Simulation summary

Task: estimate the hybrid DFT (HSE06) result for Pb₂In₃GaO₈ (R3̄m, #166).
Answer: computed bandgap energy 2.45 eV

Q: What does hybrid DFT (HSE06) give for the (100) facet of Zr₂ZnIn (I4/mmm, #139) (10.8 Å thick film)?
A: The computed bandgap energy is 0.00 eV.

Task: estimate the HSEsol result for the (001) surface of ThPo2Br2 (C2/m) (13.5 Å film) (remark: doubtful: the gap is so narrow that the bands may be crossed or inverted).
Answer: computed bandgap energy 0.04 eV

Q: What does hybrid DFT (HSE06) give for the (101̄0) facet of Hf₃Au₂CuAl₃ (P6̄2m, #189) (17.5 Å thick film)?
A: The computed bandgap energy is 0.00 eV.